Cd2C3 (space group C2/m, #12)
functional: HSE
calculated lowest direct bandgap: 1.155 eV